DFT results

compound  space group  method  energy at which direct absorption first reaches 1 per micrometre [eV]  calculated absorption onset relative to the band gap [eV]  energy at which direct absorption first reaches 10 per micrometre [eV]  α$_{direct}$ at λ = 589 nm [per μm]  theoretical maximum power conversion efficiency of a 0.5 μm thick solar cell from direct absorption [%]
C$_{23}$H$_{24}$Cl$_{2}$CoN$_{5}$O$_{2}$P  P1, triclinic  r2SCAN+rVV10 shifted to the HSE06 gap  3.86  0.00  5.06  0.00  0.1